At the r²SCAN level, TaNi$_{6}$Ga (P4/mmm, no. 123) shows a density of states within about 0.2 eV of the Fermi level of 0.232 states/eV per atom.